First-principles data

With r2SCAN, we obtain for CdGeAsSb (space group Cc) (on the lattice of CdSnAsSb) a lowest q = 0 optical phonon frequency ν_opt (minus sign if imaginary) of 47.25 cm-1.
With rigid-ion Morse (force field), we obtain for Zn2TiGeO6 (space group R3) a lowest q = 0 optical phonon frequency ν_opt (minus sign if imaginary) of 143.1 cm-1.
With PBEsol, we obtain for HfNb2Au (space group P4/mmm) a lowest q = 0 optical phonon frequency ν_opt (minus sign if imaginary) of 68.68 cm-1.
With HSE06, we obtain for Rh3CuIn4 (space group P4/mmm) a lowest q = 0 optical phonon frequency ν_opt (minus sign if imaginary) of 59.78 cm-1.
With r2SCAN, we obtain for Ta2MoO8 (space group Cmm2) (on the lattice of V2MoO8) a lowest q = 0 optical phonon frequency ν_opt (minus sign if imaginary) of -234.2 cm-1, a mean electronic dielectric constant ε_∞ of 4.596 and a mean long-wavelength refractive index of 2.144.
With PET-OMat-S (machine-learned potential), we obtain for ordered CdS0.75Se0.25 (space group Cm) a lowest q = 0 optical phonon frequency ν_opt (minus sign if imaginary) of 38.84 cm-1.
Calculations on B1 aluminum nitride (-1.2% biaxial strain in the (001) plane) with PBEsol yield a lowest q = 0 optical phonon frequency ν_opt (minus sign if imaginary) of 420.4 cm-1, a direction-averaged lattice contribution to the thermal conductivity at 300 K of 87.79 W/m·K, a lattice thermal conductivity perpendicular to the c axis at 300 K of 90.38 W/m·K, a lattice thermal conductivity κ_L along c at 300 K of 82.61 W/m·K and an average lattice thermal conductivity of the isotopically pure crystal at 300 K of 87.88 W/m·K. As measured, AlN (P63mc) has a thermal conductivity of 2.5 W/(cm K), or 250 W/(m K) (single crystal, 300 K, grown by sublimation). As measured, unstrained AlN (P63mc) has a thermal conductivity of 180 W/(m K) (substrate ceramic). As measured, unstrained AlN (phase not stated) has a thermal conductivity of 181 W/(m K) (ceramic, sintered with 8% YF3, yttrium aluminate second phase).
Calculations on silicon carbide (space group Cmmm) (at 3 GPa) with GFN1-xTB (tight binding) yield a lowest q = 0 optical phonon frequency ν_opt (minus sign if imaginary) of 236.5 cm-1.
Calculations on LaScSe2 (space group P4/mmm) with PET-OMat-S (machine-learned potential) yield a lowest q = 0 optical phonon frequency ν_opt (minus sign if imaginary) of 49.94 cm-1.
With PET-OMat-S (machine-learned potential), we obtain for W2NiAl3 (space group R-3m) (on the lattice of Ta2NiAl3) a lowest q = 0 optical phonon frequency ν_opt (minus sign if imaginary) of 92.99 cm-1.
With r2SCAN, we obtain for Sr2SbBr (space group P4/mmm) a lowest q = 0 optical phonon frequency ν_opt (minus sign if imaginary) of 47.24 cm-1.
Calculations on C40 vanadium disilicide (space group P6222) (-2.4% uniaxial strain along [11-20]) with CHGNet 0.3.0 (machine-learned potential) yield a lowest q = 0 optical phonon frequency ν_opt (minus sign if imaginary) of 75.96 cm-1.